{"formula": "rhombohedral Bi3SbS3Te3", "sg": "R3m, rhombohedral", "case": "+2% strain along the [1-100] axis, no transverse cell relaxation", "xc": "DFT-LDA", "E_strain [meV atom⁻¹]": 3.243, "uniaxial tensile stress (negative in compression) [GPa]": 1.799}